Simulation summary

At the HSE06-D3(BJ)//r²SCAN+rVV10 level, the reaction Si2H6(g) → SiH3* + SiH3* (dissociative adsorption; the two halves go to facing atoms of two dimer rows) at whichever two nearby dimer atoms give the lowest path (bare Si and bare Si) on clean Si(001)-2×1, calculated in a cell of four dimers (1.18 nm² cell) (remark: not checked against measurements) shows an adsorption energy before reaction (negative if bound) of -0.83 eV and an energy of the product at the best site found, relative to the separated reactants of -2.74 eV.